DFT results

We ran HSE06-D3(BJ) on r2SCAN+rVV10 geometries on one Ar atom on free-standing monolayer 1H-MoSe2 with O in place of one Se of the upper face (remark: r2SCAN+rVV10 missed its lab check on the few such cases measured; bonds of the sheet break open; new bonds form within the sheet; assumes that the spin changes freely; partly strain, at r2SCAN+rVV10's lattice constant) and found that its barrier to pass through the sheet from its physisorption well on the upper side is 8.23 eV.